First-principles data

1. trigonal Al1 Ga1 [P-3m1], +3.6% (0001) biaxial strain: r²SCAN density of states within about 0.2 eV of the Fermi level 0.360 states/eV per atom
2. beta-Si3N4 [P63/m], +1.6% uniaxial strain along [0001]: HSE06@PBE calculated smallest direct gap 5.726 eV [observed: unstrained Si3N4 (γ, spinel, Fd-3m): band gap 5.05 eV (direct)]